DFT results

Pb$_5$C$_2$Ge$_3$ (R3m), P = 4 GPa by HSE12s => computed band gap 0.00 eV
In$_3$Au$_2$ (P$\bar{3}$m1) by MACE-MPA-0 (machine-learned potential) => lowest optical phonon at the zone centre (negative if imaginary) 30.98 cm⁻¹
CdSe (R3m), -2% [1$\bar{1}$00] uniaxial strain by Stillinger-Weber (force field) => energy relative to the unstrained cell 2.872 meV/atom, uniaxial stress, positive in tension -1.655 GPa
Pt$_6$VTa (Cmmm) by TM => net magnetic moment 0.11 μB/atom
Zn$_6$S$_2$TeSe$_3$ (P1), +0.75% [001] uniaxial strain by DD-RSH-CAM => computed band gap 2.93 eV
Zn$_5$Zr (Cmmm) by r2SCAN => density 7.403 g/cm³, mean distance to the nearest neighbour 2.666 Å, lattice constant a 4.025 Å, lattice constant b 11.29 Å, lattice constant c 4.127 Å, mean distance from the Zr site to its 12 nearest neighbours 2.851 Å
Mo$_2$WO$_8$ (P$\bar{3}$m1), biaxial ε$_∥$ = +3%, (0001) plane by r2SCAN+rVV10 => volume 14.6 Å³/atom
LiRh$_2$Si$_2$ (P4/mbm), lattice parameters set to Rh$_2$PdSi$_2$ values by HISS => density of states within about 0.2 eV of the Fermi level 0.160 states/eV per atom
Cd2Hg2SeTe3 (P3m1) by r2SCAN (remark: without LO-TO splitting) => highest zone-center phonon frequency 178 cm-1
hexagonal NbB$_2$ by PBEsol => phonon-limited resistivity at 300 K 8.5 μΩ cm; vs experiment: resistivity = 12 μΩ cm (293 K)
BiPd$_4$In$_4$Sb$_3$ (P$\bar{4}$3m) by HSE06 => volume 22.9 Å³/atom
HgCu$_2$GeSe$_2$Te$_2$ (Fmm2), biaxial ε$_∥$ = -0.8%, (010) plane by HSE06 => energy relative to the unstrained cell 1.049 meV/atom, mean in-plane stress, positive in tension -0.809 GPa